Computed values

Formula & Symmetry & Theory & Remark & Result & measured \\
\hline
Cu1 F6 Pd1 Rb2 & I4/mmm & HSE06 & - & calculated least direct gap 3.48 eV & - \\
Na3 Pr2 Tb1 Te6 & C2/m & HSE06 & 4f levels left out & calculated least direct gap 2.29 eV; calculated band gap with spin-orbit coupling 1.43 eV; calculated least direct gap with spin-orbit coupling 2.19 eV & - \\
Cu1 K1 Te1 & P6$_{3}$/mmc & HSE06 & - & calculated least direct gap 1.75 eV; calculated band gap with spin-orbit coupling 1.56 eV; calculated least direct gap with spin-orbit coupling 1.56 eV & - \\
Ca3 Si4 Sr5 & Pm & HSE06 & - & calculated least direct gap 0.84 eV; calculated band gap with spin-orbit coupling 0.84 eV & - \\
O4 Sc1 V1 Zn1 & C2/m & HSE06 & - & calculated least direct gap 2.88 eV & - \\
Bi1 F6 Li1 Mg1 & P$\bar{3}$1c & HSE06 & - & calculated least direct gap 6.73 eV; calculated band gap with spin-orbit coupling 5.51 eV; calculated least direct gap with spin-orbit coupling 5.51 eV & - \\
Ag1 Eu1 O4 Ti1 & Pbcm & HSE06 & - & calculated least direct gap 3.03 eV & - \\
AgCu3Ta4O12 & Im-3 & HSE06 & - & calculated least direct gap 1.24 eV; calculated band gap with spin-orbit coupling 1.22 eV; calculated least direct gap with spin-orbit coupling 1.22 eV & - \\
A-type europium(III) oxide & P$\bar{3}$m1 & r2SCAN & - & calculated least direct gap 0.19 eV & Eu2O3 (Ia-3): band gap 4.5 eV \\
Tl2PaPuS4 & P2/m & HSE06 & - & calculated least direct gap 0.37 eV & - \\
As2 Cu1 & P2$_{1}$/c & r2SCAN & - & calculated least direct gap 0.78 eV & - \\
Cr1 Mn2 O4 & C2/c & GW (G0W0 from r2SCAN) & - & calculated least direct gap 2.11 eV; calculated band gap with spin-orbit coupling 2.04 eV; quasiparticle weight at valence top 0.69; quasiparticle weight at conduction bottom 0.68 & - \\